{"formula": "tetragonal GeSi4C5", "sg": "I-4m2", "case": "with the lattice vectors of SnSi4C5", "xc": "PBE", "εs": 10.9}